First-principles data

r²SCAN+rVV10 predicts that BaY2AcSbTe3 (P4/mmm, No. 123) has a density of 6.24 g cm⁻³, an atomisation energy per atom of 4.71 eV/atom and an electronic DOS g(EF) of 0.331 per eV per atom.
r2SCAN meta-GGA predicts that Lu4Sc2Hf4C8Bi (P2/m, No. 10) has a density of 9.79 g cm⁻³, an atomisation energy per atom of 6.78 eV/atom and an electronic DOS g(EF) of 0.18 per eV per atom.
r2SCAN meta-GGA gives MgSiO3 (Pbcn) a density of 3.10 g cm⁻³, a signed distance to the hull of all other phases (positive above) of 6 meV per atom and an atomisation energy per atom of 6.04 eV/atom. As measured, it has a density of 3.1 g/cm³ (protoenstatite, theoretical density).
r2SCAN meta-GGA predicts that Sc2ZrTlP2S2 (R-3m, No. 166) has a density of 5.10 g cm⁻³, a signed distance to the hull of all other phases (positive above) of 12 meV per atom, an atomisation energy per atom of 5.17 eV/atom and an electronic DOS g(EF) of 0.19 per eV per atom.
r2SCAN meta-GGA gives magnesium bismuthate (P-31m, No. 162) a density of 7.71 g cm⁻³, a signed distance to the hull of all other phases (positive above) of 119 meV per atom and an atomisation energy per atom of 3.87 eV/atom.
r²SCAN+rVV10 gives CsAcTi2O6 (Pm-3m, No. 221) a density of 7.17 g cm⁻³, a signed distance to the hull of all other phases (positive above) of 99 meV per atom and an atomisation energy per atom of 6.43 eV/atom.
r2SCAN meta-GGA gives scandium phosphate (I4_1/a, No. 88) a density of 4.04 g cm⁻³, a signed distance to the hull of all other phases (positive above) of 107 meV per atom and an atomisation energy per atom of 6.19 eV/atom. In the lab, ScPO4 (tetragonal, I41/amd) shows a density of 3.7 g/cm³.
r²SCAN+rVV10 predicts that NaPrO2 (I4_1/amd, No. 141) has a density of 5.19 g cm⁻³ and a signed distance to the hull of all other phases (positive above) of -80 meV per atom.
r2SCAN meta-GGA gives HfTiN2 (P63/mmc) a density of 10.04 g cm⁻³, a signed distance to the hull of all other phases (positive above) of 54 meV per atom, an atomisation energy per atom of 7.06 eV/atom and an electronic DOS g(EF) of 0.26 per eV per atom.
r2SCAN meta-GGA predicts that Ta3W13SnSb (I4mm, No. 107) has a density of 16.91 g cm⁻³, a signed distance to the hull of all other phases (positive above) of 85 meV per atom, an atomisation energy per atom of 7.40 eV/atom and an electronic DOS g(EF) of 0.51 per eV per atom.
r2SCAN meta-GGA predicts that KTa6Si6N15 (P-62m) has a density of 7.45 g cm⁻³, a signed distance to the hull of all other phases (positive above) of 27 meV per atom, an atomisation energy per atom of 6.56 eV/atom and an electronic DOS g(EF) of 0.19 per eV per atom.
r2SCAN meta-GGA predicts that lithium fluoride (Pnma, No. 62) has a density of 2.52 g cm⁻³, a signed distance to the hull of all other phases (positive above) of 66 meV per atom and an atomisation energy per atom of 4.33 eV/atom. When LiF (Fm-3m) is measured, the density is 2.64 g/cm³ (single crystal, 295.4 K) and the cohesive energy is 199 kcal/mol.
r²SCAN+U gives Bi2Mg8O11 (Aem2) a density of 5.57 g cm⁻³ and a signed distance to the hull of all other phases (positive above) of 40 meV per atom.
r2SCAN meta-GGA gives MoBe2 (I4/mmm, No. 139) a density of 5.90 g cm⁻³, a signed distance to the hull of all other phases (positive above) of 375 meV per atom, an atomisation energy per atom of 4.37 eV/atom and an electronic DOS g(EF) of 0.35 per eV per atom. Experiment gives MoBe2 (P63/mmc) a density of 6.058 g/cm³ (X-ray density).
r2SCAN meta-GGA predicts that Sc4Pt12B (Im-3m, No. 229) has a density of 16.06 g cm⁻³, a signed distance to the hull of all other phases (positive above) of -50 meV per atom, an atomisation energy per atom of 6.44 eV/atom and an electronic DOS g(EF) of 0.31 per eV per atom.
r²SCAN+rVV10 predicts that AlGe2Se (P-3m1, No. 164) has a density of 4.37 g cm⁻³, a signed distance to the hull of all other phases (positive above) of 16 meV per atom and an atomisation energy per atom of 4.07 eV/atom.
r2SCAN meta-GGA predicts that Nb4AlC2 (Cmcm, No. 63) has a density of 7.14 g cm⁻³, a signed distance to the hull of all other phases (positive above) of 46 meV per atom, an atomisation energy per atom of 6.91 eV/atom and an electronic DOS g(EF) of 0.41 per eV per atom.
r2SCAN meta-GGA predicts that La2Al9 (Cmcm, No. 63) has a density of 3.78 g cm⁻³, a signed distance to the hull of all other phases (positive above) of 25 meV per atom, an atomisation energy per atom of 3.98 eV/atom and an electronic DOS g(EF) of 0.53 per eV per atom.
r²SCAN+U predicts that Sm2MnScO6 (P-1) has a density of 6.76 g cm⁻³.
r2SCAN meta-GGA gives BaZr2As (Cmcm) a density of 5.23 g cm⁻³, a signed distance to the hull of all other phases (positive above) of 104 meV per atom, an atomisation energy per atom of 4.81 eV/atom and an electronic DOS g(EF) of 0.75 per eV per atom.
r2SCAN meta-GGA predicts that CoSi3P3 (Cm, No. 8) has a density of 3.60 g cm⁻³, a signed distance to the hull of all other phases (positive above) of 10 meV per atom and an atomisation energy per atom of 4.44 eV/atom.
r²SCANh predicts that TlLa16In14IrO48 (P-1) has a density of 7.44 g cm⁻³.
r2SCAN meta-GGA predicts that KSr4GdYAl(BO3)6 (P1, No. 1) has a density of 4.38 g cm⁻³, a signed distance to the hull of all other phases (positive above) of 25 meV per atom and an atomisation energy per atom of 6.47 eV/atom.
r²SCAN+U predicts that Ag6Mo2O9 (R-3m, No. 166) has a density of 6.33 g cm⁻³.
r²SCAN+rVV10 predicts that Na2Pd5AlI2Br2 (I4/mmm, No. 139) has a density of 6.20 g cm⁻³, an atomisation energy per atom of 3.69 eV/atom and an electronic DOS g(EF) of 0.148 per eV per atom.
r2SCAN meta-GGA predicts that Tl4Cu3CdF12 (Im-3, No. 204) has a density of 7.55 g cm⁻³, a signed distance to the hull of all other phases (positive above) of 2 meV per atom and an atomisation energy per atom of 3.58 eV/atom.
r2SCAN meta-GGA predicts that SrSi4O9 (Pbcm) has a density of 2.92 g cm⁻³, a signed distance to the hull of all other phases (positive above) of 40 meV per atom and an atomisation energy per atom of 6.36 eV/atom.
r2SCAN meta-GGA predicts that PbGd8O13 (P2_1/m, No. 11) has a density of 8.60 g cm⁻³ and an atomisation energy per atom of 6.72 eV/atom.
r2SCAN meta-GGA predicts that Ba16Ga6O (C2, No. 5) has a density of 4.48 g cm⁻³, a signed distance to the hull of all other phases (positive above) of 23 meV per atom, an atomisation energy per atom of 2.76 eV/atom and an electronic DOS g(EF) of 0.59 per eV per atom.
r²SCAN+rVV10 gives PtPb2Bi2 (P4bm) a density of 12.42 g cm⁻³, an atomisation energy per atom of 3.62 eV/atom and an electronic DOS g(EF) of 0.50 per eV per atom.
r2SCAN meta-GGA predicts that Sr2CaF6 (I4/mmm, No. 139) has a density of 3.98 g cm⁻³, a signed distance to the hull of all other phases (positive above) of 14 meV per atom and an atomisation energy per atom of 5.44 eV/atom.
r²SCAN+rVV10 predicts that Hg4CdS5 (P3m1, No. 156) has a density of 7.00 g cm⁻³, a signed distance to the hull of all other phases (positive above) of 36 meV per atom and an atomisation energy per atom of 2.28 eV/atom.